Relaxed structures from a DFT study of CH3C(CH3)NCHCH adsorbed on Al-terminated Ni2Al3(10-11)

They can include metastable forms and reference structures, such as a clean host or a free molecule. Learned potentials proposed many of the starting structures, and made any amorphous part.

A slab (Al60C5H8NNi30), relaxed in rev-vdW-DF2 with the first 50 atoms held:
104
Lattice="11.7163 0 0 -5.5533 10.3166 0 0 0 27.5" pbc="T T F"
Al 5.361 1.13 6
Al 1.908 3.193 6
Al -1.546 5.256 6
Al 6.716 7.32 6
Al 3.262 9.383 6
Al 2.685 0.572 6.108
Al 8.154 1.882 6.054
Al -0.769 2.635 6.108
Al 4.7 3.946 6.054
Al 7.493 4.698 6.108
Al 1.246 6.009 6.054
Al 4.039 6.762 6.108
Al -2.208 8.072 6.054
Al 0.585 8.825 6.108
Al 6.055 10.136 6.054
Ni 9.837 0.777 7.418
Ni 6.383 2.841 7.418
Ni 2.929 4.904 7.418
Ni -0.524 6.967 7.418
Ni -3.978 9.031 7.418
Ni 7.162 0.221 7.528
Ni 3.708 2.284 7.528
Ni 0.254 4.348 7.528
Ni -3.2 6.411 7.528
Ni 5.063 8.474 7.528
Al 2.598 0.427 8.839
Al -0.856 2.49 8.839
Al 7.407 4.553 8.839
Al 3.953 6.617 8.839
Al 0.499 8.68 8.839
Al 5.391 1.179 8.892
Al 8.184 1.932 8.946
Al 1.937 3.243 8.892
Al 4.73 3.995 8.946
Al -1.517 5.306 8.892
Al 1.276 6.059 8.946
Al 6.746 7.369 8.892
Al -2.178 8.122 8.946
Al 3.292 9.433 8.892
Al 6.085 10.185 8.946
Ni 7.074 0.074 10.257
Ni 3.62 2.138 10.257
Ni 0.166 4.201 10.257
Ni -3.287 6.264 10.257
Ni 4.975 8.328 10.257
Ni 0.945 1.582 10.366
Ni 9.207 3.645 10.366
Ni 5.753 5.708 10.366
Ni 2.299 7.771 10.366
Ni -1.155 9.835 10.366
Al 8.091 1.807 11.641
Al 1.208 5.913 11.641
Al -2.266 7.978 11.617
Al 6.007 10.057 11.639
Al -0.84 2.51 11.718
Al 4.64 3.845 11.686
Al 7.417 4.56 11.713
Al 3.952 6.63 11.693
Al 0.505 8.687 11.68
Al 2.63 0.481 11.754
Al 5.417 1.21 11.799
Al 1.962 3.28 11.803
Al -1.491 5.343 11.759
Al 6.763 7.407 11.75
Al 3.316 9.478 11.762
Ni -1.275 9.62 13.13
Ni 0.865 1.396 13.236
Ni 9.113 3.451 13.191
Ni 5.664 5.57 13.156
Ni -0.451 7.029 13.243
Ni 2.174 7.634 13.157
Ni -3.956 9.068 13.222
Ni 9.856 0.869 13.262
Ni 6.376 2.947 13.32
Ni 3.012 4.979 13.27
Al 7.933 1.625 14.422
Al 1.159 5.801 14.431
Al 4.058 6.875 14.423
Al -2.358 7.758 14.375
Al 0.583 8.939 14.43
Al 5.862 9.856 14.403
Al 5.204 1.172 14.513
Al -0.736 2.642 14.492
Al 7.577 4.778 14.452
Al -1.479 5.2 14.456
Al 6.705 7.3 14.459
Al 3.209 9.392 14.47
Al 2.599 0.37 14.571
Al 1.896 3.214 14.556
Al 4.7 3.978 14.65
C 3.681 1.36 15.875
C 3.026 2.685 16.244
N 4.034 3.715 16.492
H 4.068 0.801 16.754
H 5.884 5.465 16.906
H 2.332 2.591 17.094
C 4.136 4.388 17.595
C 5.191 5.432 17.758
H 4.738 6.432 17.872
H 2.19 4.534 18.505
H 5.768 5.237 18.678
C 3.202 4.173 18.752
H 3.11 3.105 19.002
H 3.552 4.717 19.637

A slab (Al60C5H8NNi30), relaxed in rev-vdW-DF2 with the first 50 atoms held:
104
Lattice="11.7163 0 0 -5.5533 10.3166 0 0 0 27.5" pbc="T T F"
Al 5.361 1.13 6
Al 1.908 3.193 6
Al -1.546 5.256 6
Al 6.716 7.32 6
Al 3.262 9.383 6
Al 2.685 0.572 6.108
Al 8.154 1.882 6.054
Al -0.769 2.635 6.108
Al 4.7 3.946 6.054
Al 7.493 4.698 6.108
Al 1.246 6.009 6.054
Al 4.039 6.762 6.108
Al -2.208 8.072 6.054
Al 0.585 8.825 6.108
Al 6.055 10.136 6.054
Ni 9.837 0.777 7.418
Ni 6.383 2.841 7.418
Ni 2.929 4.904 7.418
Ni -0.524 6.967 7.418
Ni -3.978 9.031 7.418
Ni 7.162 0.221 7.528
Ni 3.708 2.284 7.528
Ni 0.254 4.348 7.528
Ni -3.2 6.411 7.528
Ni 5.063 8.474 7.528
Al 2.598 0.427 8.839
Al -0.856 2.49 8.839
Al 7.407 4.553 8.839
Al 3.953 6.617 8.839
Al 0.499 8.68 8.839
Al 5.391 1.179 8.892
Al 8.184 1.932 8.946
Al 1.937 3.243 8.892
Al 4.73 3.995 8.946
Al -1.517 5.306 8.892
Al 1.276 6.059 8.946
Al 6.746 7.369 8.892
Al -2.178 8.122 8.946
Al 3.292 9.433 8.892
Al 6.085 10.185 8.946
Ni 7.074 0.074 10.257
Ni 3.62 2.138 10.257
Ni 0.166 4.201 10.257
Ni -3.287 6.264 10.257
Ni 4.975 8.328 10.257
Ni 0.945 1.582 10.366
Ni 9.207 3.645 10.366
Ni 5.753 5.708 10.366
Ni 2.299 7.771 10.366
Ni -1.155 9.835 10.366
Al 4.652 3.872 11.637
Al -2.268 7.998 11.644
Al 2.597 0.445 11.708
Al 8.105 1.803 11.657
Al 1.976 3.272 11.744
Al 7.427 4.575 11.711
Al 1.158 5.891 11.7
Al 3.952 6.606 11.665
Al 0.493 8.697 11.69
Al 3.333 9.498 11.676
Al 6.019 10.034 11.678
Al 5.417 1.225 11.771
Al -0.823 2.528 11.755
Al -1.509 5.366 11.768
Al 6.755 7.405 11.838
Ni 2.19 7.606 13.081
Ni 9.129 3.479 13.197
Ni 2.912 4.995 13.229
Ni 5.679 5.53 13.226
Ni -1.277 9.68 13.171
Ni 9.889 0.824 13.272
Ni 0.802 1.379 13.253
Ni 6.43 2.951 13.278
Ni -0.423 7.029 13.32
Ni -3.918 9.118 13.273
Al 3.131 9.415 14.285
Al 2.729 0.706 14.449
Al 8.014 1.674 14.447
Al 1.696 3.32 14.404
Al 4.444 3.646 14.364
Al 4.045 6.746 14.352
Al -2.344 7.779 14.399
Al 0.586 8.9 14.418
Al 5.37 1.12 14.474
Al 7.617 4.789 14.465
Al -1.304 5.153 14.453
Al -0.827 2.554 14.598
Al 6.768 7.289 14.639
Al 5.885 9.829 14.554
Al 1.357 6.103 14.851
C 5.807 8.389 16.118
N 3.736 7.15 16.169
C 2.425 6.631 16.676
C 4.626 7.916 16.784
H 6.54 8.802 16.835
H 3.251 4.609 16.917
H 1.573 8.623 17.026
C 2.7 5.368 17.498
C 1.702 7.657 17.545
H 1.756 4.91 17.833
H 0.702 7.286 17.82
H 4.438 8.198 17.832
H 3.304 5.605 18.395
H 2.243 7.86 18.49

A slab (Al60C5H8NNi30), relaxed in rev-vdW-DF2 with the first 50 atoms held:
104
Lattice="11.7163 0 0 -5.5533 10.3166 0 0 0 27.5" pbc="T T F"
Al 5.361 1.13 6
Al 1.908 3.193 6
Al -1.546 5.256 6
Al 6.716 7.32 6
Al 3.262 9.383 6
Al 2.685 0.572 6.108
Al 8.154 1.882 6.054
Al -0.769 2.635 6.108
Al 4.7 3.946 6.054
Al 7.493 4.698 6.108
Al 1.246 6.009 6.054
Al 4.039 6.762 6.108
Al -2.208 8.072 6.054
Al 0.585 8.825 6.108
Al 6.055 10.136 6.054
Ni 9.837 0.777 7.418
Ni 6.383 2.841 7.418
Ni 2.929 4.904 7.418
Ni -0.524 6.967 7.418
Ni -3.978 9.031 7.418
Ni 7.162 0.221 7.528
Ni 3.708 2.284 7.528
Ni 0.254 4.348 7.528
Ni -3.2 6.411 7.528
Ni 5.063 8.474 7.528
Al 2.598 0.427 8.839
Al -0.856 2.49 8.839
Al 7.407 4.553 8.839
Al 3.953 6.617 8.839
Al 0.499 8.68 8.839
Al 5.391 1.179 8.892
Al 8.184 1.932 8.946
Al 1.937 3.243 8.892
Al 4.73 3.995 8.946
Al -1.517 5.306 8.892
Al 1.276 6.059 8.946
Al 6.746 7.369 8.892
Al -2.178 8.122 8.946
Al 3.292 9.433 8.892
Al 6.085 10.185 8.946
Ni 7.074 0.074 10.257
Ni 3.62 2.138 10.257
Ni 0.166 4.201 10.257
Ni -3.287 6.264 10.257
Ni 4.975 8.328 10.257
Ni 0.945 1.582 10.366
Ni 9.207 3.645 10.366
Ni 5.753 5.708 10.366
Ni 2.299 7.771 10.366
Ni -1.155 9.835 10.366
Al 4.658 3.868 11.636
Al 6.018 10.047 11.644
Al 2.615 0.434 11.708
Al 5.398 1.228 11.744
Al 8.092 1.749 11.7
Al -0.838 2.493 11.691
Al 7.397 4.548 11.665
Al -1.479 5.373 11.676
Al 1.2 5.928 11.657
Al 3.962 6.645 11.711
Al -2.28 7.993 11.678
Al 1.965 3.287 11.771
Al 6.773 7.394 11.838
Al 0.516 8.727 11.755
Al 3.34 9.468 11.768
Ni 9.113 3.47 13.081
Ni 0.866 1.401 13.172
Ni 6.472 2.868 13.228
Ni 5.631 5.558 13.225
Ni 2.19 7.624 13.197
Ni 9.843 0.896 13.32
Ni 3.004 4.997 13.278
Ni -0.509 7.035 13.273
Ni -3.93 9.125 13.273
Ni -1.265 9.613 13.253
Al -1.455 5.155 14.285
Al 2.782 0.675 14.449
Al 5.573 1.004 14.404
Al -0.704 2.67 14.419
Al 4.556 3.576 14.363
Al 7.476 4.695 14.352
Al 1.13 5.788 14.448
Al 5.861 9.876 14.399
Al 1.893 3.197 14.474
Al 4.06 6.914 14.465
Al 3.056 9.547 14.454
Al 6.663 7.35 14.638
Al -2.397 7.777 14.554
Al 0.542 8.736 14.598
Al 8.183 2.024 14.851
C -3.629 7.025 16.117
N 7.973 4.614 16.17
C 8.136 3.213 16.676
C 8.229 5.76 16.784
H -3.612 7.866 16.833
H 5.964 2.983 16.913
H -1.423 3.408 17.028
C 6.892 2.855 17.495
C 9.382 3.062 17.547
H 6.935 1.806 17.828
H 9.529 2.006 17.82
H 8.568 5.729 17.831
H 6.812 3.498 18.393
H 9.302 3.633 18.492

A slab (Al60C5H8NNi30), relaxed in rev-vdW-DF2 with the first 50 atoms held:
104
Lattice="11.7163 0 0 -5.5533 10.3166 0 0 0 27.5" pbc="T T F"
Al 5.361 1.13 6
Al 1.908 3.193 6
Al -1.546 5.256 6
Al 6.716 7.32 6
Al 3.262 9.383 6
Al 2.685 0.572 6.108
Al 8.154 1.882 6.054
Al -0.769 2.635 6.108
Al 4.7 3.946 6.054
Al 7.493 4.698 6.108
Al 1.246 6.009 6.054
Al 4.039 6.762 6.108
Al -2.208 8.072 6.054
Al 0.585 8.825 6.108
Al 6.055 10.136 6.054
Ni 9.837 0.777 7.418
Ni 6.383 2.841 7.418
Ni 2.929 4.904 7.418
Ni -0.524 6.967 7.418
Ni -3.978 9.031 7.418
Ni 7.162 0.221 7.528
Ni 3.708 2.284 7.528
Ni 0.254 4.348 7.528
Ni -3.2 6.411 7.528
Ni 5.063 8.474 7.528
Al 2.598 0.427 8.839
Al -0.856 2.49 8.839
Al 7.407 4.553 8.839
Al 3.953 6.617 8.839
Al 0.499 8.68 8.839
Al 5.391 1.179 8.892
Al 8.184 1.932 8.946
Al 1.937 3.243 8.892
Al 4.73 3.995 8.946
Al -1.517 5.306 8.892
Al 1.276 6.059 8.946
Al 6.746 7.369 8.892
Al -2.178 8.122 8.946
Al 3.292 9.433 8.892
Al 6.085 10.185 8.946
Ni 7.074 0.074 10.257
Ni 3.62 2.138 10.257
Ni 0.166 4.201 10.257
Ni -3.287 6.264 10.257
Ni 4.975 8.328 10.257
Ni 0.945 1.582 10.366
Ni 9.207 3.645 10.366
Ni 5.753 5.708 10.366
Ni 2.299 7.771 10.366
Ni -1.155 9.835 10.366
Al 4.658 3.851 11.647
Al 1.193 5.934 11.639
Al -2.262 7.99 11.624
Al 6.006 10.051 11.623
Al 2.617 0.449 11.716
Al 8.095 1.778 11.683
Al -0.831 2.516 11.687
Al 7.405 4.567 11.707
Al 3.954 6.638 11.712
Al 0.527 8.723 11.749
Al 5.415 1.211 11.805
Al 1.966 3.289 11.757
Al -1.498 5.342 11.751
Al 6.763 7.404 11.763
Al 3.324 9.47 11.781
Ni 9.119 3.494 13.147
Ni 9.911 0.889 13.185
Ni 0.86 1.392 13.165
Ni 5.627 5.547 13.174
Ni -0.511 7.002 13.228
Ni -3.983 9.11 13.245
Ni -1.248 9.626 13.202
Ni 6.448 2.897 13.289
Ni 2.995 4.975 13.263
Ni 2.147 7.609 13.263
Al -0.693 2.691 14.436
Al 4.604 3.725 14.446
Al 1.065 5.662 14.386
Al -2.43 7.773 14.364
Al 5.83 9.894 14.404
Al 2.691 0.545 14.489
Al 1.975 3.115 14.452
Al 7.508 4.775 14.461
Al -1.578 5.218 14.462
Al 4.039 6.853 14.483
Al 6.648 7.32 14.471
Al 3.148 9.469 14.499
Al 5.3 1.117 14.553
Al 8.171 1.855 14.568
Al 0.454 8.635 14.615
C 7.779 0.402 15.841
C 6.308 0.356 16.229
N 0.324 9.298 16.463
H 8.465 0.321 16.712
H -0.358 6.839 16.839
H 6.075 1.007 17.087
C -0.251 8.881 17.549
C -0.664 7.453 17.696
H -1.76 7.37 17.808
H 4.229 0.206 18.433
H -0.222 7.031 18.614
C -0.536 9.8 18.701
H 5.907 0.068 18.98
H -0.876 9.231 19.575

A slab (Al60C5H8NNi30), relaxed in rev-vdW-DF2 with the first 50 atoms held:
104
Lattice="11.7163 0 0 -5.5533 10.3166 0 0 0 27.5" pbc="T T F"
Al 5.361 1.13 6
Al 1.908 3.193 6
Al -1.546 5.256 6
Al 6.716 7.32 6
Al 3.262 9.383 6
Al 2.685 0.572 6.108
Al 8.154 1.882 6.054
Al -0.769 2.635 6.108
Al 4.7 3.946 6.054
Al 7.493 4.698 6.108
Al 1.246 6.009 6.054
Al 4.039 6.762 6.108
Al -2.208 8.072 6.054
Al 0.585 8.825 6.108
Al 6.055 10.136 6.054
Ni 9.837 0.777 7.418
Ni 6.383 2.841 7.418
Ni 2.929 4.904 7.418
Ni -0.524 6.967 7.418
Ni -3.978 9.031 7.418
Ni 7.162 0.221 7.528
Ni 3.708 2.284 7.528
Ni 0.254 4.348 7.528
Ni -3.2 6.411 7.528
Ni 5.063 8.474 7.528
Al 2.598 0.427 8.839
Al -0.856 2.49 8.839
Al 7.407 4.553 8.839
Al 3.953 6.617 8.839
Al 0.499 8.68 8.839
Al 5.391 1.179 8.892
Al 8.184 1.932 8.946
Al 1.937 3.243 8.892
Al 4.73 3.995 8.946
Al -1.517 5.306 8.892
Al 1.276 6.059 8.946
Al 6.746 7.369 8.892
Al -2.178 8.122 8.946
Al 3.292 9.433 8.892
Al 6.085 10.185 8.946
Ni 7.074 0.074 10.257
Ni 3.62 2.138 10.257
Ni 0.166 4.201 10.257
Ni -3.287 6.264 10.257
Ni 4.975 8.328 10.257
Ni 0.945 1.582 10.366
Ni 9.207 3.645 10.366
Ni 5.753 5.708 10.366
Ni 2.299 7.771 10.366
Ni -1.155 9.835 10.366
Al 1.194 5.934 11.648
Al 6.015 10.066 11.649
Al 2.602 0.493 11.746
Al 5.462 1.224 11.714
Al 8.116 1.797 11.712
Al -0.85 2.498 11.727
Al 4.654 3.849 11.667
Al 7.439 4.575 11.735
Al 3.95 6.633 11.697
Al 6.75 7.428 11.74
Al -2.284 7.958 11.688
Al 0.505 8.67 11.673
Al 3.35 9.491 11.718
Al 1.947 3.296 11.772
Al -1.484 5.339 11.792
Ni -1.264 9.699 13.009
Ni 5.675 5.568 13.136
Ni 2.171 7.559 13.229
Ni -3.926 9.094 13.199
Ni 9.881 0.908 13.323
Ni 0.839 1.38 13.282
Ni 6.439 2.902 13.264
Ni 9.089 3.459 13.284
Ni 2.984 4.994 13.275
Ni -0.491 7.119 13.34
Al 5.087 1.258 14.33
Al 3.253 9.379 14.35
Al 2.094 3.06 14.449
Al 0.999 5.616 14.385
Al 4.165 6.897 14.412
Al 6.903 7.247 14.42
Al 0.625 9.086 14.36
Al 5.879 9.787 14.393
Al -0.651 2.836 14.454
Al 4.65 3.862 14.487
Al 7.444 4.663 14.543
Al -1.727 5.406 14.479
Al 2.632 0.398 14.672
Al 7.928 1.617 14.687
Al -2.193 8.17 14.686
N 5.732 0.256 15.906
C -2.089 9.654 16.29
C 6.949 0.959 16.506
C -0.797 10.011 16.713
H 5.836 2.825 16.828
H 2.525 9.413 16.809
H -2.704 9.306 17.134
C 7.784 0.009 17.36
C 6.479 2.119 17.383
H 8.709 0.505 17.693
H 7.347 2.684 17.759
H -0.497 9.832 17.756
H 5.903 1.773 18.262
H 1.691 9.996 18.268
